Simulation summary

DFT (r2SCAN) run on ordered Cs0.5K0.5LaMg4Al4N8 (I4/m), no spin finished: calculated E_gap = 2.42 eV
hybrid DFT (HSE06) run on full-Heusler Fe2TaGa finished: calculated E_gap = 1.75 eV
hybrid DFT (HSE06) run on MnClF (Pmmn) finished: calculated E_gap = 4.93 eV
hybrid DFT (HSE06) run on calcium bismuth oxide Ca4Bi2O9 (P-3c1) finished: calculated E_gap = 3.14 eV